We ran DFT (r2SCAN) on Mo₂SiB₂ (#119) and found that its total magnetic moment per atom is 0.0 μB/atom.
When MgHg2Se3 (Imm2) is calculated with r2SCAN+rVV10, the ρ is 6.56 g cm⁻³, the energy above the convex hull of competing phases is 36 meV atom⁻¹ and the energy of cohesion is 2.52 eV per atom.
When Hf₂CsGe₂As₂ (#139) is calculated with r2SCAN+rVV10, the compression modulus is 72 GPa.
We ran hybrid DFT (HSE06) on Cs₃Ga₂N₂H₅F₈ (#1) and found that its computed minimum direct energy gap is 4.72 eV and its ρ is 3.56 g cm⁻³.
When Ca2SnO4 (Pbam) is calculated with DFT (r2SCAN), the ionisation energy of a hydrogen-like donor is 52.9 meV, the a_B* of a hydrogen-like donor is 11.6 Å and the static dielectric constant for point-charge screening is 11.6.
We ran r2SCAN+rVV10 on NbRaO₃ (#63) (spin-unpolarized) and found that its ρ is 8.48 g cm⁻³, its energy of cohesion is 6.45 eV per atom and its density of states at the Fermi level is 0.25 per eV per atom.
We ran r2SCAN+rVV10 on AgScSnSe2S2 (Imma) and found that its total magnetic moment per atom is 0.0 μB/atom.
We ran the study of doping limits (r2SCAN+rVV10, against HSE06's band edges) on indium monoiodide (InI) (#63) and found that its E_pin(p-type) − E_VBM is 0.08 eV and its n-type doping limit below the conduction band minimum is 0.57 eV.
We ran DFT (r2SCAN) on CaNaSbO₄ (#91) and found that its ρ is 4.11 g cm⁻³, its energy above the convex hull of competing phases is 32 meV atom⁻¹ and its energy of cohesion is 4.66 eV per atom.
When Ga₅KGe₃Si₁₂Se₄ (#164) is calculated with a learned potential, on slabs that it relaxed and DFT didn't, the ⟨γ⟩_Wulff (MLIP-relaxed slabs, not DFT-relaxed) is 0.57 J/m^2, the area fraction of the dominant facet family in the Wulff shape (MLIP-relaxed slabs, no DFT relaxation) is 63 %, the Wulff shape flatness (MLIP-relaxed slabs, no DFT relaxation) is 3.23, the equilibrium crystal shape (ECS) elongation from MLFF-relaxed slabs without DFT relaxation is 1 and the equilibrium morphology sphericity (slabs optimised by ML potential, not by DFT) is 0.73.
We ran r2SCAN+rVV10 on HfTe4 (P4/mcc) and found that its compression modulus is 32 GPa.
We ran DFT (r2SCAN) on ordered IrGa₀.₅Al₀.₅ (#225) and found that its average volume per atom is 14 Å³ per atom.
When a (021)-oriented surface of Rh₃BiTe₂ (#63) is calculated with r2SCAN+rVV10, the surface energy σ is 0.8 J/m^2.
When a (101̄)-oriented surface of Hf₄SbN₄Te (#10) is calculated with DFT (r2SCAN), the surface energy σ is 0.9 J/m^2.
When the (001) surface of FeCo2Si3 (Pnma) is calculated with DFT (r2SCAN), the surface energy σ is 2.5 J/m^2.
We ran DFT (r2SCAN) on BaZr16C12O8 (R-3m) and found that its compression modulus is 121 GPa.
When a neutral O vacancy in MgAlBO4 (Pnma) (O-rich) is calculated with DFT (r2SCAN), the formation enthalpy is 6.9 eV.
We ran DFT (r2SCAN) on a (101̄4)-oriented surface of Al₃CoO₆ (#146) (spin-unpolarized) (remark: may be polar) and found that its surface energy σ is 2.5 J/m^2.
When interstitial H in Zr5PdGe2 (Cmcm) is calculated with DFT (r2SCAN), the single-atom hydrogen binding energy in the host is 0.66 eV, the relaxation volume of one H interstitial is -0.6 Å³ and the change in the cell's net magnetic moment due to a single hydrogen interstitial is 0.00 μ_B.
When Bi2NiO6 (P321) is calculated with r2SCAN+U, the ρ is 8.61 g cm⁻³, the energy above the convex hull of competing phases is 26 meV atom⁻¹ and the density of states at the Fermi level is 0.16 per eV per atom.
We ran DFT (r2SCAN) on CaRb₂TeO₄F₂ (#139) and found that its formation energy from the elements is -2.3 eV per atom.
When Au₂SrO₄ (#88) is calculated with HSEsol, the formation energy from the elements is -1.1 eV per atom.
When CaO2 (Pa-3) is calculated with r2SCAN, averaged at 300 K, over all directions, the direction-averaged hole mass is 3.05 m_e.
We ran DFT (r2SCAN) on a (0001)-oriented surface of Mo₂TaN₄ (#164) and found that its surface energy σ is 0.1 J/m^2.
We ran the study of a defect (r2SCAN, along one configuration coordinate) on a substitutional As impurity at the Se site (As(Se)) in Pb₃AgSiSe₄Br₃ (#173) and found that its Huang-Rhys factor of the defect is 23.6.
When SrGeN₂ (#122) is calculated with DFT (r2SCAN), the ρ is 5.45 g cm⁻³, the energy above the convex hull of competing phases is 23 meV atom⁻¹ and the energy of cohesion is 4.52 eV per atom.
We ran DD-r2SCANH with spin-orbit coupling on Cd₂HgO₃ (#166) and found that its computed E_gap is 1.8 eV.
When tin(IV) selenide (SnSe₂) (#62) is calculated with r2SCAN+rVV10, the rigidity modulus is 20 GPa and the E is 50 GPa.
When Fe8MoO3(PO4)(P2O7)3 (P1) is calculated with r2SCAN+U, the maximum magnetic moment on an individual atom is 3.45 μ_B, the magnetization is 0.00 T and the energy of the lowest non-ferromagnetic order relative to the ferromagnetic state is -11 meV per magnetic atom.
We ran DFT (r2SCAN) on Zr₂NaN₃ (#12) and found that its rigidity modulus is 132 GPa and its E is 316 GPa.
When Nb₄CuLa₈Na₃O₂₄ (#2) is calculated with DFT (r2SCAN), the compression modulus is 115 GPa.
We ran DFT (r2SCAN) on ScRbO₂ (#194) and found that its hole self-trapping energy is 0.49 eV and its hole polaron level depth (ε_pol − E_VBM) is 1.50 eV.